derived from r2SCAN and from AFQMC on cohesion (with the RPA's size correction) predicts that AlSbSiO$_6$ in P312, No. 149 has a cohesive energy by AFQMC per volume of 0.610 eV/Å³.

derived from r2SCAN and from AFQMC on cohesion (with the RPA's size correction) predicts that cristobalite-type BAsO$_4$ has a cohesive energy by AFQMC per volume of 0.458 eV/Å³.

derived from r2SCAN and from AFQMC on cohesion (with the RPA's size correction) predicts that chalcopyrite CuBS$_2$ has a cohesive energy by AFQMC per volume of 0.315 eV/Å³.